PBEsol+D3 run on AlGa3P2Sb2 (Amm2, #38) (remark: without LO-TO splitting) finished: highest-frequency Γ mode without LO–TO splitting = 417 cm⁻¹
DFT (PBEsol) run on Hf3N4Ti (Pm-3m, #221) finished: average DOS within approximately ±0.2 eV of the Fermi level = 0.363 states/eV per atom
DFT (LDA) run on C (Fmmm), +4.5% shear strain between [010] and [001] finished: total energy per atom referenced to zero strain = -0.158 meV atom⁻¹, shear stress σs = -0.121 GPa
DFT (PBE) run on CGePb2 (Cm, #8) finished: volume per atom = 25.7 Å³/atom
PET-OMat-S (machine-learned potential) run on Ga3AlAsP2Sb (Amm2) finished: G_VRH = 38.80 GPa, polycrystalline Young's modulus (Hill) = 96.45 GPa, Γ-point frequency of the computational cell's topmost phonon branch = 396.9 cm⁻¹, ΔE vs. Pmm2 order = -10.10 meV atom⁻¹
HSE06@PBE run on S3Sb4SeTe2, nanosheet, uniaxial strain εyy = -2.4%, y in-plane and ⊥ shortest lattice vector (remark: doubtful) finished: EA = 4.19 eV
DFT (PBEsol) run on Mg3Pd3As4 (P-43m), on the lattice of Mg3Cu3As4 finished: average DOS within approximately ±0.2 eV of the Fermi level = 0.493 states/eV per atom
MACE-MPA-0 (machine-learned potential) run on sudburyite (PdSb) (P63/mmc, #194), under biaxial strain of +3% in the (10-10) plane finished: total energy per atom referenced to zero strain = 11.65 meV atom⁻¹, mean in-plane stress (negative in compression) = 2.823 GPa
DFT (PBEsol) run on AsGa3P2 (P3m1, #156) finished: density = 4.579 g/cm^3, average distance from each atom to its closest neighbor = 2.368 Å, length of lattice vector a = 3.896 Å, unit-cell parameter c = 9.548 Å, average distance from the P site to its 4 nearest neighbors = 2.370 Å
DFT (r2SCAN) run on ZrO2 (P42/nmc), at 2.5 GPa finished: effective mass of electrons = 0.82 m0
DFT (PBEsol) run on GaInSSe, nanosheet, +0.5% equibiaxial in-plane strain finished: computed energy band gap = 1.72 eV
hybrid DFT (HSE06) run on BaSrNiWO6 (F-43m), +1.6% uniaxial strain along [001] finished: magnetic moment = 0.20 μB per atom